We ran rev-vdW-DF2//r2SCAN+rVV10 on the reaction C2H5* + H* → C2H6(g) (recombinative desorption) at two top atoms that face each other across a trough (Ga-C2H5 and N-H) on otherwise uncovered (10-10) surface of GaN (1.32 nm² cell) (remark: r2SCAN+rVV10 missed its lab check on barriers) and found that its activation barrier from the start of the path is 1.40 eV and its Eb,rev referenced to the adsorbed products is 0.71 eV.
When CH3CH2O adsorbed on a (111) rhodium surface already carrying 1.9 ethylcyclopentadienyl ligands per square nanometer (1.57 nm² cell) is calculated with RPBE//rev-vdW-DF2 (remark: the same calculation in rev-vdW-DF2 missed its lab check on clean surfaces; the clean surface's cell may differ in width), the E_ads − E_ads(clean surface), positive if weaker is -0.06 eV.
When V_Si + 2 H near the HfSiO4/Si(001) interface (3.1 Å into the Si from interface 1, the upper (001) face of Si against HfSiO4) is calculated with r2SCAN (remark: one site in one model; this method missed its lab check), the bond length Si-H (q = 0) is 1.487 Å, the ν̃_harm(Si-H), charge state 0 is 2130 cm-1, the anharmonic Si–H stretching frequency, charge state 0 is 2043 cm-1, the harmonic Si-D stretching-mode wavenumber in the 0 charge state is 1533 cm-1 and the anharmonic Si-deuterium stretching vibrational frequency in the 0 charge state is 1487 cm-1.
We ran r2SCAN on an O atom (bonded to 1 In, 1 Ga and 1 Zn; 3.52 Å from the defect) at an O vacancy holding one H (charge +1; as H on metal; the missing O was bonded to 2 Ga and 1 Zn; nearest metals Ga at 1.8 Å, Ga at 1.9 Å, Zn at 2.2 Å, Ga at 2.9 Å and Zn at 3.4 Å) in amorphous In-Ga-Zn oxide (In:Ga:Zn = 1:3:2) (remark: such values missed their lab check; a learned potential made the glass) and found that its C_Q (e²qQ/h) of ¹⁷O is 4.85 MHz and its EFG asymmetry parameter η is 0.35.
We ran r2SCAN on an osmium atom occupying a cobalt lattice site in CoSi2 (space group Fm-3m) (rich limits set by the pure elements or spontaneous vacancies, ignoring other compounds) (remark: not checked against measurements) and found that its solution energy of Os under Co-rich conditions, relative to bulk Os is 1.18 eV and its solution energy of Os under Si-rich conditions, relative to bulk Os is -0.05 eV.
We ran HISS on a pair made of a gallium monovacancy and a nitrogen atom occupying an oxygen lattice site in beta-Ga2O3 (on the Ga site with 4 O neighbours at a mean 1.84 Å and the O site with 3 Ga neighbours at a mean 1.87 Å, net spin 0 μB at charge -2 and 1 μB at charge -3) (remark: one charge is never the lowest (negative U); the pair isn't bound at some charges) and found that its mass-weighted atomic displacement between the relaxed -2 and -3 charge states is 5.35 amu^½ Å and its largest atomic displacement between the -2 and -3 charge states is 0.66 Å.
When subsurface interstitial S under the Si-terminated tetragonal WSi2(112) surface (1.2 S atoms/nm², most stable site up to 2.15 Å deep) is calculated with rev-vdW-DF2 (remark: metastable, as a structure with a displaced host atom lies over 1 eV lower), the frequency ν of the softest of the three localized S modes with the host held fixed is 306 cm-1, the frequency ν of the second stiffest of the three localized S modes with the host held fixed is 326 cm-1 and the highest of the three vibrational frequencies of S (host atoms fixed) is 463 cm-1.
When Mo growth on Mo(111) by thermal ALD, half-cycle A: MoOCl4, half-cycle B: Al(CH3)3 (doses: 10 Pa for 2 s then 100 Pa for 10 s, with 5 s purges) is calculated with a mean-field microkinetic model on r2SCAN+rVV10//rev-vdW-DF2 (worse than guessing on published processes) (remark: this model missed its lab check; the window may not be saturated; a real surface may go on oxidising; saturation is unsure, as dense layers rebuild the surface; near this end, the cycles swing, perhaps falsely, and their mean is taken), the ALD window lower temperature limit, 50–400 °C scan is 375 °C.